Calculated properties

Task: estimate the HISS result for the La4YSn3(101) surface (I4/mcm) (11.1 Å thin film) (remark: doubtful: it includes the strain energy of another functional's geometry).
Answer: surface energy per unit area 0.90 J/m2

Task: estimate the TPSS result for the NaLiBe2As2(11-20) surface (P-3m1) (3.8 Å thin film) (remark: doubtful: it includes the strain energy of another functional's geometry).
Answer: surface energy per unit area 0.53 J/m2

Q: What does MEAM (force field) give for the (100) surface of TiPt5 (Cmmm) (9.7 Å film)?
A: The surface energy per unit area is 2.64 J/m2.

Task: estimate the LDA (VWN) result for the Sc4Au2CuGa(11-20) surface (R-3m) (11.7 Å thin film) (remark: doubtful: it includes the strain energy of another functional's geometry).
Answer: surface energy per unit area 1.41 J/m2

Task: estimate the r²SCAN result for the V4Pd(010) surface (Fmmm) (6.4 Å thin film).
Answer: surface energy per unit area 2.41 J/m2

Task: estimate the HSE result for the (100) surface of SrS3 (Aea2) (10.1 Å film).
Answer: surface energy per unit area 0.28 J/m2

Task: estimate the r2SCAN+SOC result for the La2AlSi(100) surface (P2_1/m) (11.7 Å thin film) (remark: doubtful: it includes the strain energy of another functional's geometry).
Answer: surface energy per unit area 1.13 J/m2

Q: What does r2SCAN+D3(BJ) give for the BiGaO3(001) surface (Pnma) (10.8 Å thin film) (remark: doubtful: the cells may differ in a second way, such as a distortion that only some of them made, so their differences needn't come from the stated change)?
A: The surface energy per unit area is 0.80 J/m2.

Q: What does r2SCAN+SOC give for the YTi2Ir2(100) surface (I4/mmm) (4.2 Å thin film)?
A: The surface energy per unit area is 1.82 J/m2.

Task: estimate the HISS result for the Sb4Se3Te3(010) surface (Immm) (6.0 Å thin film) (remark: doubtful: it includes the strain energy of another functional's geometry).
Answer: surface energy per unit area 0.09 J/m2

Task: estimate the r2SCAN+SOC result for the (10-10) surface of MnAl5 (P-62m) (4.0 Å film).
Answer: surface energy per unit area 1.13 J/m2

Q: What does GGA-PBEsol give for the (11-20) surface of DyCuSn (P63mc) (4.5 Å film)?
A: The surface energy per unit area is 1.28 J/m2.

Task: estimate the PET-MAD-S 1.6 (machine-learned potential) result for the YPd2Si(11-20) surface (P6_3/mmc) (10.6 Å thin film).
Answer: surface energy per unit area 1.58 J/m2

Q: What does GGA-PBEsol give for the Zr4Zn3Al(110) surface (P4/mmm) (10.8 Å thin film)?
A: The surface energy per unit area is 1.77 J/m2.

Q: What does rigid-ion Morse (force field) give for the (110) surface of Li2SiO3 (Cmc21) (4.7 Å film)?
A: The surface energy per unit area is 1.00 J/m2.

Task: estimate the r2SCAN+rVV10 result for the Ru2CoCuAl2(101) surface (P4/mmm) (8.3 Å thin film).
Answer: surface energy per unit area 2.86 J/m2

Task: estimate the r²SCAN result for the HfMoSi(10-10) surface (P-62m) (6.1 Å thin film).
Answer: surface energy per unit area 2.53 J/m2

Task: estimate the PET-OMat-S (machine-learned potential) result for the Ca5ZnIn4(110) surface (P4/mmm) (8.0 Å thin film) (remark: doubtful: the cells may differ in a second way, such as a distortion that only some of them made, so their differences needn't come from the stated change).
Answer: surface energy per unit area 0.58 J/m2

Task: estimate the MACE-MPA-0 (machine-learned potential) result for the NiAl2(100) surface (C2/m) (19.3 Å thin film).
Answer: surface energy per unit area 1.05 J/m2

Q: What does MACE-MPA-0 (machine-learned potential) give for the Pd7Ni5(100) surface (C2/m) (10.9 Å thin film)?
A: The surface energy per unit area is 1.64 J/m2.

Task: estimate the PET-OMAD-S (machine-learned potential) result for the Pt5Al(100) surface (C2/m) (22.9 Å thin film).
Answer: surface energy per unit area 1.73 J/m2

Q: What does GGA-PBEsol give for the ScAl2(10-10) surface (P6_3/mmc) (4.6 Å thin film)?
A: The surface energy per unit area is 1.41 J/m2.

Task: estimate the GGA-PBEsol result for the WRhPt(110) surface (I4mm) (11.7 Å thin film).
Answer: surface energy per unit area 3.03 J/m2

Q: What does HSE give for the La2Se3(0001) surface (R-3c) (9.8 Å thin film)?
A: The surface energy per unit area is 0.25 J/m2.